DFT results

According to r²SCAN with HSE06 band edges, interstitial Cu in Pb5O4(SO4) (P21/c) has an E(2+/+) - E_VBM of 0.81 eV and an E_CBM - E(2+/+) of 2.64 eV.

At the r²SCAN with HSE06 band edges level, Fe on Ga's site in zinc-blende GaN (F-43m) (in the growth that favours it most) shows a defect formation energy E^f for a mid-gap Fermi level of 1.45 eV.

At the r²SCAN+rVV10 level, Cu2As4S3Cl2 (P21/m) shows an E_exf per unit area of 27.2 meV/Å², an E_exfol/atom of 105 meV atom⁻¹, a vacuum level difference between the two sides of the monolayer of 0.99 eV, an overall nucleus-to-nucleus thickness of the 2D sheet of 4.14 angstrom and a layer-to-layer distance in the crystal of 5.75 angstrom.

At the r2SCAN meta-GGA level, a neutral B vacancy in CrB4 (Immm) (B-rich) shows an E_form of 2.8 eV.

At the HSE06 hybrid DFT level, H_i-Sr_Zr in baddeleyite (ZrO2) (remark: the host may rearrange around Sr_Zr–H_i(+1)) shows a net spin moment at charge +1 of 0 μ_B.

At the r²SCAN with HSE06 band edges level, a N_i center in ScAlN2 (Pmc2_1, No. 26) (in the growth that favours it most) shows a ΔEf(q = +3) with the Fermi energy at the VBM of 1.37 eV, a ΔEf(q = +2) with the Fermi energy at the VBM of 1.11 eV, a ΔEf(q = +1) with the Fermi energy at the VBM of 1.76 eV, a ΔEf(q = 0) with the Fermi energy at the VBM of 2.84 eV, a ΔEf(q = -1) with the Fermi energy at the VBM of 4.63 eV and a ΔEf(q = -2) with the Fermi energy at the VBM of 9.02 eV.

According to r²SCAN with HSE06 band edges, Al on Zr's site in reidite (ZrSiO4) (I41/a) (remark: further charges may be stable) has an E(0/-) - E_VBM of 1.27 eV and an E_CBM - E(0/-) of 4.71 eV.

According to PBE0, a N_O center in hexagonal La2O3 (P-3m1, No. 164) (remark: the host may rearrange around N_O(+2)) has a metastable E(2+/+) - E_VBM of 2.47 eV.

At the r2SCAN meta-GGA level, a random alloy of Ni1.5Ag1.5Pt (Pm-3m) shows a mean separation between nearest-neighbor nickel atoms of 2.66 angstrom, a mean nearest-neighbour Ni–Ag distance of 2.76 angstrom, a mean nearest-neighbour Ni–Pt distance of 2.68 angstrom, a mean separation between nearest-neighbor silver atoms of 2.77 angstrom and a mean nearest-neighbour Ag–Pt distance of 2.79 angstrom.

At the r²SCAN with HSE06 band edges level, a N_i center in Si2(CN2)N2 (Aea2, No. 41) shows a zero-phonon transition energy for hole capture by the q = -2 defect of 3.43 eV, a lattice relaxation energy for hole capture by the -2 charge state of 1.01 eV, a PL band maximum ħω_max for radiative capture of a VBM hole in charge state -2 of 2.42 eV and a luminescence band width at 300 K for capture of a hole by the defect with charge -2 of 0.69 eV.

At the r2SCAN meta-GGA level, the (001) surface of IrPt3Si4 (Pm) (ending in Si over Pt and Ir and, on the other side, ending in Si over Pt, Pt, Si, Si and Ir) shows an average surface formation energy of 1.82 J m-2 and an average isotropic surface stress (positive = tensile) of 0.6 N/m.

According to HSE06 hybrid DFT, a Na_Ca center in double perovskite NaCa2IO6 (remark: further charges may be stable) has an E(0/-) - E_VBM of 0.82 eV and an E_CBM - E(0/-) of 4.07 eV.

According to r²SCAN with HSE06 band edges, a Zr_La center in Ba2LaTaO6 (C2/m, No. 12) (in the growth that favours it most) (remark: further charges may be stable) has a defect formation energy E^f for a mid-gap Fermi level of -1.37 eV.

At the r²SCAN+rVV10 level, HfTeS4 (P2/m, No. 10) shows an E_vac − E_CBM (monolayer) of 4.68 eV, an overall nucleus-to-nucleus thickness of the 2D sheet of 2.95 angstrom, a single-layer strain on separation from the parent crystal of 0.0 %, a layer-to-layer distance in the crystal of 5.87 angstrom and a shortest interlayer contact distance d_min of 3.63 angstrom.

According to r²SCAN+rVV10, Ba2RhGa (R3m, No. 160) has a single-layer strain on separation from the parent crystal of 1.2 %, a layer-to-layer distance in the crystal of 8.73 angstrom and a shortest interlayer contact distance d_min of 5.02 angstrom.

According to r2SCAN meta-GGA, the (101) facet of CaZnO2 (Pnma, No. 62) (Zn-terminated, with O beneath) has a γ_surf of 1.1 J m-2.